Cu2TiO3 in P4/mmm was studied in HSE06, where its mean atomic volume equals 32.0 A^3/atom.
YCuSe2 in P3m1 was studied in DD-RSH-CAM with spin-orbit coupling, where its calculated excess of the smallest direct bandgap over the fundamental bandgap at the DD-RSH-CAM level equals 0.68 eV.
Within r2SCAN, NiPd2Si3 in Pnma is found to have a mean atomic volume of 13.8 A^3/atom.
Within r²SCAN+rVV10, the BSF(11-20) surface in P3c1 (remark: perhaps lowered by a distortion) is found to have a γ_surf of 0.74 J/m^2.